DFT results

gamma-Ge3N4 [Fd-3m], -2.4% biaxial strain in the (110) plane by HSE06 hybrid DFT -> density 6.882 g/cm³, mean distance to the nearest neighbour 1.883 Å, shortest distance from N to its first shell of neighbours 1.846 Å, longest distance from N to its first shell of neighbours 1.971 Å, strain normal to the (110) plane 1.160 % [measured: unstrained Ge3N4 (γ, spinel, Fd-3m): density = 6.57 g/cm³]
LaLuO3 [R-3c] by DFT (PBEsol) -> density 8.274 g/cm³, mean distance to the nearest neighbour 2.213 Å, lattice constant a 5.940 Å, lattice constant c 14.26 Å, mean distance from the Lu site to its 6 nearest neighbours 2.189 Å
Mo4RuNb [Cmmm] by r2SCAN meta-GGA -> density 10.21 g/cm³, mean distance to the nearest neighbour 2.708 Å, lattice constant a 4.458 Å, lattice constant b 9.467 Å, lattice constant c 4.454 Å, mean distance from the Ru site to its 8 nearest neighbours 2.752 Å
Ni2MnTa [I4/mmm] by DFT (PBEsol) -> density 12.02 g/cm³, mean distance to the nearest neighbour 2.552 Å, lattice constant a 3.609 Å, lattice constant c 7.496 Å, mean distance from the Ni site to its 12 nearest neighbours 2.585 Å
Ir2As3N [P2_1] by r2SCAN meta-GGA -> density 10.93 g/cm³, mean distance to the nearest neighbour 2.210 Å, lattice constant a 5.784 Å, lattice constant b 5.893 Å, lattice constant c 5.962 Å, β of the conventional cell 111.3 °
Tl2La4O [I4/mmm] by r2SCAN meta-GGA -> density 7.727 g/cm³, mean distance to the nearest neighbour 2.856 Å, lattice constant a 4.917 Å, lattice constant c 17.42 Å, mean distance from the Tl site to its 9 nearest neighbours 3.461 Å
KLuO2 [R-3m] by r2SCAN meta-GGA -> density 5.732 g/cm³, mean distance to the nearest neighbour 2.301 Å, lattice constant a 3.417 Å, lattice constant c 21.15 Å, mean distance from the K site to its 2 nearest neighbours 2.423 Å
Au3CuHf4Ge8 [I-42m] by r2SCAN meta-GGA -> density 11.66 g/cm³, mean distance to the nearest neighbour 2.711 Å, lattice constant a 5.449 Å, lattice constant c 18.70 Å, mean distance from the Au site to its 8 nearest neighbours 2.715 Å